monoclinic C$_{11}$H$_{17}$N$_5$O$_5$ (space group C2) by r²SCAN+rVV10 => distance to the next valence band 0.14 eV
tetragonal Ba$_4$BiTe$_2$Cl (space group I4/mmm) by r²SCAN+rVV10 => distance to the next valence band 0.00 eV